Simulation summary

Task: estimate the r2SCAN result for Pt$_6$Te$_5$S (space group No. 155).
Answer: electronic DOS in a window of about ±0.4 eV centered on the Fermi energy 0.536 states/eV per atom